r2SCAN meta-GGA run on Ba2IrSi3 (P6/mmm) finished: formation energy = -0.58 eV per atom
r2SCAN meta-GGA run on Ga1 In1 O8 Zn5 (P2/m, No. 10) finished: shear modulus G = 51 GPa, E-modulus = 137 GPa
r2SCAN meta-GGA run on Ga1 N3 Ra3 (Pnma, No. 62), neutral N vacancy, N-rich finished: ΔEf = 0.45 eV
r2SCAN+rVV10 run on Ac1 S2 Tl1 (R-3m, No. 166) finished: magnetic moment per atom = 0.00 μ_B/atom
r2SCAN meta-GGA run on orthorhombic LaScO3 (Pnma, No. 62), (001) surface plane finished: γ_surf = 1.31 J/m²
r2SCAN+rVV10 run on Sb1 Te3 W2 (Pmn21, No. 31) finished: computed electronic band gap = 0.00 eV
HSE06 hybrid DFT run on Cu2 Ra1 S4 Th1 (Cm, No. 8) finished: computed electronic band gap = 2.33 eV
r2SCAN meta-GGA run on B17 Si3 Ti10 (Imma, No. 74) finished: formation energy = -0.97 eV per atom
r2SCAN meta-GGA run on Nd3 Ni3 Sb4 (I-43d, No. 220) (remark: 4f moments left out) finished: magnetic moment per atom = 0.00 μ_B/atom
r2SCAN meta-GGA run on C7 Ge2 Zr8 (P-3m1, No. 164) finished: magnetic moment per atom = 0.00 μ_B/atom
r2SCAN meta-GGA run on Au1 Zn1 Zr1 (P63/mmc, No. 194), (11-24) surface plane finished: work function = 4.02 eV
r2SCAN+D4 run on (C16H17ONSe)(C16H17O2N) (P1) finished: V/N = 8.9 Å³/atom
RPBE run on Ru3BiSb5 (Pmn21), (310) surface finished: H adsorption energy (RPBE) = -0.23 eV
HSE06 hybrid DFT run on antifluorite Li2Te (Fm-3m) finished: computed electronic band gap = 3.18 eV
r2SCAN meta-GGA run on SiC (Pmn21) finished: D_calc = 3.18 g cm⁻³, cohesive energy (E_coh) = 6.40 eV per atom; vs experimental value: SiC (phase not stated): density = 3200 kg/m³, or 3.2 g/cm³ (filament), cohesive energy = 283 kcal/mol (heat of vaporization)
r2SCAN+U+rVV10 run on Co1 Na1 Ni2 O6 (Cm, No. 8), (010) surface plane, no spin finished: γ_surf = 2.15 J/m²
r2SCAN meta-GGA run on Co8 Mn3 Si5 (Pm-3m, No. 221) finished: V/N = 10.8 Å³/atom
GGA-PBEsol run on Ga4 La1 Zn2 (P-4m2, No. 115), (100) surface plane finished: γ_surf = 0.80 J/m²
r2SCAN meta-GGA run on SrIr4Al2Si2 (P4/nmm) finished: magnetic moment per atom = 0.00 μ_B/atom
r2SCAN meta-GGA run on Ni2CuAl (I4/mmm), (110) surface, no spin finished: work function = 4.09 eV
r2SCAN+rVV10 run on Al3 As4 Ga1 Ge4 O24 (Pmm2, No. 25) finished: formation energy = -2.04 eV per atom
r2SCAN meta-GGA run on Na1 Ni1 P2 (C2/c, No. 15) finished: V/N = 15.7 Å³/atom
r2SCAN meta-GGA run on Cu3As (P63/mmc) finished: D_calc = 8.60 g cm⁻³, decomposition energy (negative if stable) = 59 meV/atom, cohesive energy (E_coh) = 3.58 eV per atom, DOS at the Fermi level = 0.24 per eV per atom; vs experimental value: Cu3As (hexagonal): density = 8 g/cm³
r2SCAN meta-GGA run on Cu2 Ge1 Ni2 Zn3 (Pn-3m, No. 224), (211) surface plane, no spin finished: work function = 4.55 eV
r2SCAN+rVV10 run on BaMg2Pt (Cmcm) finished: formation energy = -0.59 eV per atom
r2SCAN meta-GGA run on Ge2 Mg9 S8 (R3m, No. 160), (11-20) surface plane finished: γ_surf = 0.69 J/m²
r2SCAN meta-GGA run on Br4 Cl2 Na2 Th1 (P42/mnm, No. 136) finished: V/N = 32.8 Å³/atom
r2SCAN meta-GGA run on BiTa3O9 (P21/m) finished: magnetic moment per atom = 0.00 μ_B/atom
r2SCAN meta-GGA run on W3 Zn1 Zr1 (P4/nmm, No. 129) finished: magnetic moment per atom = 0.00 μ_B/atom
r2SCAN+rVV10 run on Gd5 Ir1 Te4 (I4/m, No. 87), (100) surface plane finished: work function = 3.22 eV
r2SCAN meta-GGA run on Al1 F1 Ge3 H1 K1 Mg3 O11 (P1, No. 1) finished: magnetic moment per atom = 0.00 μ_B/atom
r2SCAN+rVV10 run on ordered HgSe0.8S0.2 (R3m, No. 160) finished: bulk modulus = 55 GPa